DFT results

* TaW₃SSe₇ in Pm, neutral Se vacancy (site 2 of 7), 24 atoms per supercell, pure elements as reference: rVV10 E_form 2.79 eV
* TaVSi in P4/nmm: PET-OMat-S (machine-learned potential) E_form -0.59 eV/atom
* Al₄NP₃ in Cm, Ge substitutional on Al (site 3 of 4), 1 in every 16 substituted: mBEEF (remark: doubtful: it includes the strain energy of another functional's geometry) substitutional energy 2.66 eV
* Pt₄Ni₅ (100) in I4/mmm, thickness t = 7.8 Å: r2SCAN meta-GGA calculated energy gap 0.00 eV